Simulation summary

formula & system & theory & remark & result \\
\hline
aqueous complexation reaction [Hf(HO$_{2}$)(O$_{2}$)(OH)$_{3}$(H$_{2}$O)]²⁻ + H$_{2}$O$_{2}$ = [Hf(HO$_{2}$)$_{2}$(O$_{2}$)(OH)$_{2}$]²⁻ + 2 H$_{2}$O & ligand, in any protonation state: peroxide & ωB97M-V/C-PCM//B3LYP-D4 with no outer waters & not checked against measurements, and ωB97M-V/SMD's mean absolute error on binding constants is 8.1 log units & log K at 25 °C 3.9 \\
InGaZnO$_{4}$ (amorphous, low density, 5.53 g/cm³) & Ga atom (bonded to 4 O and 1 H; to 5 O without the defect; 1.71 Å from the defect) at an O vacancy holding one H (charge -1; as H on metal; the missing O was bonded to 1 In, 1 Ga and 2 Zn; nearest metals Zn at 1.9 Å, Ga at 1.9 Å, In at 2.3 Å, Zn at 2.4 Å and Ga at 3.5 Å) & HSE06 on r2SCAN geometries & such values missed their lab check; a learned potential made the glass; it may ionize in a larger cell; metals trap two of the electrons, and in HSE06 such forms are almost never as stable as charge +1 & ⁷¹Ga quadrupole coupling C_Q (eQV_zz/h) -12.2 MHz \\
short-circuited metal-ferroelectric-metal capacitor with (001)-oriented Pca21 Hf$_{0.5}$Zr$_{0.5}$O$_{2}$ and TiN(110) electrodes & cation-ordered monodomain film of 8 cation layers, rocksalt TiN electrodes strained to the film lattice, sharp interfaces, P relative to cubic fluorite & r2SCAN+rVV10 & not checked against measurements & polarization along the film normal for the mid-film structure at zero electric field, with respect to cubic fluorite 40.0 μC/cm2; electric displacement D at the film center 37.1 μC/cm2; out-of-plane strain at the film centre with respect to bulk constrained to the same in-plane lattice 0.5 %; average out-of-plane polar displacement of cations relative to anions in the bulk 0.29 Å \\
NiSi(010) (clean surface, Pnma indexing, b = shortest axis) & surface Ni atom (bonded to 4 Si, and to C of the adsorbate; 0.1 Å above the adsorbate-free surface's top heavy atom) beside intact adsorbed Co(CO)3(NO), adsorbed at a surface density of 0.89 × 10¹⁴ per cm² & r2SCAN ΔSCF on r2SCAN+rVV10 geometries & its lab check passed, but had no case like this; the thin slab distorts; the surface is metastable, as it has a lower form; partly dissociated, with a bond stretched by over 18%; a bond of the surface opens & Ni 2p3/2 relative binding energy (substrate line set to zero) -0.47 eV; Ni 2p3/2 initial-state shift vs. the substrate line -0.42 eV; core-hole screening contribution to the Ni 2p3/2 BE shift relative to the substrate signal -0.05 eV \\
(10$\bar{1}$0) surface of AlN with one NH$_{2}$ group bound to each outermost aluminum atom and one hydrogen atom to each outermost nitrogen atom & Cl atom (no bond to the surface; accepting 5 H bonds from N) of reacted HCl (split into Cl (with no bond to the surface) and H (on N)), adsorbed at a surface density of 1.08 × 10¹⁴ per cm² & PBEsol ΔSCF on r2SCAN+rVV10 geometries & its lab check passed, but had no case like this; other products may be lower & Cl 2p3/2 binding energy (referenced to the vacuum level of the adsorbate-free surface, calibrated to one measured line) 201.40 eV \\
SiH(NMe2)3 adsorbed on fluorinated monoclinic HfO2(-111), with 18.3 F per nm² & 0.76 intact molecules per nm² & r2SCAN+rVV10 & the surface is metastable, as it has a lower form; a bond of the surface opens & surface distortion energy 2.43 eV; distortion energy of the adsorbate, E$_{dist}$,ads 0.96 eV; interaction energy between the deformed adsorbate and the deformed surface -5.01 eV; nonlocal vdW term of the adsorption energy -0.35 eV \\
gas-phase negative-ion formation process YI + e⁻ → I⁻ + Y & - & CCSD(T)//ωB97X-D3(BJ) & not checked against measurements; an atom's spin-orbit lowering may be too small & E$_{th}$ (thermochemical, 0 K) 0.73 eV \\
the reaction W(N(CH3)2)* + H* → W* + HN(CH3)2* on W(110) & - & r2SCAN+rVV10//rev-vdW-DF2 & the same calculation in rev-vdW-DF2 missed its lab check; the saddle is only one stage's, and another may be higher; DFT didn't follow the whole path & reaction barrier referenced to the separately adsorbed reactants 1.30 eV \\
cyclic adsorbate cyclo[C(CF$_{3}$)CHC(CF$_{3}$)OSiO] on an Ir(211) slab & - & rev-vdW-DF2 & - & shortest C–Ir bond length between adsorbate and surface 2.10 Å; shortest Si–Ir bond length between adsorbate and surface 2.29 Å; longest F-C bond length in the adsorbate 1.36 Å; maximum C-C bond length within the adsorbate 1.53 Å; C–O bond length in the adsorbate 1.39 Å; O–Si bond length in the adsorbate 1.70 Å \\
a-SiO$_{2}$ with an OH site density of 4.1 sites/nm² & reaction [C4H7O2]* + Ru(tmm)(CO)3 → [C4H7O2]Ru(tmm)(CO)2* + CO (Ru(tmm)(CO)3 = tricarbonyl(trimethylenemethane)ruthenium) at a full inhibitor layer of butanoic acid (bound by nPrCOOH + OH* → C4H7O2* + H2O; 3.4 per nm²), less one molecule per cell,, cell footprint 1.45 nm² & r2SCAN+rVV10 & an unconfirmed saddle; one patch of a glass that a learned potential made; the slab has a lower form & Bader charge of the reacting O atom at the transition state -1.25 e; Bader charge of the reacting Ru atom at the transition state 0.90 e; Bader charge of the reacting C atom at the transition state 1.14 e \\
gas-phase dissociative ionization e⁻ + InMe2(nBu) → InMe2⁺ + nBu + 2 e⁻ & - & ωB97M-V//ωB97X-D3(BJ) & not checked against measurements & E$_{th}$ (thermochemical, 0 K) 8.39 eV \\
aqueous Si(OSiH$_{3}$)$_{2}$(OH)-OH + F⁻ reaction (Si–O cleavage, SiO$_{2}$ cluster model) & 1 M etchant, 3 more waters treated explicitly, associative channel, distinct from the lowest-lying path found & ωB97M-V/SMD//B3LYP-D4 & this method missed its lab check & largest free energy barrier at 25 °C measured from the reactants or any preceding minimum 89.6 kJ mol⁻¹ \\
gaseous AlMe2(OtBu) & - & PBE0-D3(BJ) & - & R(Al-C), central atom-ligand 1.953 Å; R(Al-O), central atom-ligand 1.693 Å; IAO charge on the central Al 1.25 e; q(Al) of the central atom from Bader analysis 2.36 e \\
gaseous Cu(hfac)(vtms) & name: (hexafluoroacetylacetonato)(vinyltrimethylsilane)copper & ωB97M-V//ωB97X-D3(BJ) & - & energy of the optimised cation relative to the vertically ionised molecule -0.68 eV; E(anion//anion) − E(anion//neutral) -0.47 eV \\
gas-phase reaction YCp2(SiH3) → YCp2 + SiH3 & - & ωB97M-V//PBE0-D3(BJ) & not checked against measurements & bond dissociation enthalpy (BDE) at 298 K 283.5 kJ mol⁻¹; reaction free energy at 298 K and 1 bar 242 kJ mol⁻¹; reaction free energy at 500 K and 1 bar 212 kJ mol⁻¹; reaction free energy at 700 K and 1 bar 182 kJ mol⁻¹ \\
substitutional Al at the Co site 0.9 Å below the Co/Si-terminated CoSi(100) surface & Al moves off-site on relaxation & rev-vdW-DF2 & this method missed its lab check on pure metals; the clean slab may be magnetic & E$_{sub}$ (Al from Al(s), Co to FM Co(s)) 0.66 eV \\